Computed values

single adatom of Co at a step of type A (square microfacet) on Os(0001) by transition-state theory on PBEsol with r2SCAN+rVV10's prefactor (remark: the same calculation in r2SCAN+rVV10 missed its lab check on barriers) → terrace diffusion hop rate per path at 25 °C 81000 s⁻¹, terrace diffusion hop rate per path at 100 °C 2.7e+06 s⁻¹, terrace diffusion hop rate per path at 250 °C 1.5e+08 s⁻¹, terrace diffusion hop rate per path at 400 °C 1.4e+09 s⁻¹
isolated Mg(ads) at step B (triangular microfacet) of Au(111) by transition-state theory on RPBE with r2SCAN+rVV10's prefactor (remark: the same calculation in r2SCAN+rVV10 missed its lab check on barriers; only a scale, as the barrier is under 3 kT) → terrace diffusion hop rate per path at 250 °C 2.2e+11 s⁻¹, terrace diffusion hop rate per path at 400 °C 3.6e+11 s⁻¹
stepped Ir(100) surface with a single Bi adatom at a close-packed step by transition-state theory on PBEsol with r2SCAN+rVV10's prefactor (remark: the same calculation in r2SCAN+rVV10 missed its lab check on barriers) → terrace diffusion hop rate per path at 25 °C 0.00015 s⁻¹, terrace diffusion hop rate per path at 100 °C 0.26 s⁻¹, terrace diffusion hop rate per path at 250 °C 1200 s⁻¹, terrace diffusion hop rate per path at 400 °C 130000 s⁻¹
a single Ru adatom at a close-packed step of Pd(100) by transition-state theory on PBEsol (remark: the same calculation in r2SCAN+rVV10 missed its lab check on barriers; the adatom is metastable, as it's lower once it enters or rearranges the surface) → terrace diffusion hop rate per path at 25 °C 2.9e-08 s⁻¹, terrace diffusion hop rate per path at 100 °C 0.00031 s⁻¹, terrace diffusion hop rate per path at 250 °C 12 s⁻¹, terrace diffusion hop rate per path at 400 °C 4200 s⁻¹
single adatom of Bi at a step of type A (square microfacet) on Cu(111) by transition-state theory on PBEsol with r2SCAN+rVV10's prefactor (remark: the same calculation in r2SCAN+rVV10 missed its lab check on barriers; only a scale, as the barrier is under 3 kT) → terrace diffusion hop rate per path at 25 °C 2.1e+11 s⁻¹, terrace diffusion hop rate per path at 100 °C 2.9e+11 s⁻¹, terrace diffusion hop rate per path at 250 °C 4.2e+11 s⁻¹, terrace diffusion hop rate per path at 400 °C 5.2e+11 s⁻¹
isolated Mn(ads) at step B (triangular microfacet) of Re(0001) by transition-state theory on RPBE with r2SCAN+rVV10's prefactor (remark: the same calculation in r2SCAN+rVV10 missed its lab check on barriers; only a scale, as the barrier is under 3 kT) → terrace diffusion hop rate per path at 100 °C 1.1e+11 s⁻¹, terrace diffusion hop rate per path at 250 °C 2.4e+11 s⁻¹, terrace diffusion hop rate per path at 400 °C 3.7e+11 s⁻¹
a single Cr adatom at a B step (with a triangular microfacet) of Hf(0001) by transition-state theory on PBEsol (remark: the same calculation in r2SCAN+rVV10 missed its lab check on barriers; only a scale, as the barrier is under 3 kT) → terrace diffusion hop rate per path at 25 °C 2.3e+11 s⁻¹, terrace diffusion hop rate per path at 100 °C 3.5e+11 s⁻¹, terrace diffusion hop rate per path at 250 °C 5.6e+11 s⁻¹, terrace diffusion hop rate per path at 400 °C 7.3e+11 s⁻¹
stepped Al(100) surface with a single Sb adatom at a close-packed step by transition-state theory on PBEsol with r2SCAN+rVV10's prefactor (remark: the same calculation in r2SCAN+rVV10 missed its lab check on barriers) → terrace diffusion hop rate per path at 25 °C 16 s⁻¹, terrace diffusion hop rate per path at 100 °C 2700 s⁻¹, terrace diffusion hop rate per path at 250 °C 920000 s⁻¹, terrace diffusion hop rate per path at 400 °C 2.3e+07 s⁻¹
single adatom of Zn at a step of type A (square microfacet) on Ru(0001) by transition-state theory on r2SCAN+rVV10 with PBEsol's prefactor (remark: this method missed its lab check on barriers; the slab's magnetism may be an artefact; only a scale, as the barrier is under 3 kT) → terrace diffusion hop rate per path at 100 °C 9.4e+10 s⁻¹, terrace diffusion hop rate per path at 250 °C 2.2e+11 s⁻¹, terrace diffusion hop rate per path at 400 °C 3.6e+11 s⁻¹
isolated In(ads) at step B (triangular microfacet) of Rh(111) by transition-state theory on r2SCAN+rVV10 with PBEsol's prefactor (remark: this method missed its lab check on barriers; the slab's magnetism may be an artefact; only a scale, as the barrier is under 3 kT) → terrace diffusion hop rate per path at 100 °C 8.8e+10 s⁻¹, terrace diffusion hop rate per path at 250 °C 1.9e+11 s⁻¹, terrace diffusion hop rate per path at 400 °C 2.9e+11 s⁻¹
stepped Ag(100) surface with a single Sn adatom at a close-packed step by transition-state theory on r2SCAN+rVV10 (remark: this method missed its lab check on barriers) → terrace diffusion hop rate per path at 25 °C 57 s⁻¹, terrace diffusion hop rate per path at 100 °C 7700 s⁻¹, terrace diffusion hop rate per path at 250 °C 2.1e+06 s⁻¹, terrace diffusion hop rate per path at 400 °C 4.6e+07 s⁻¹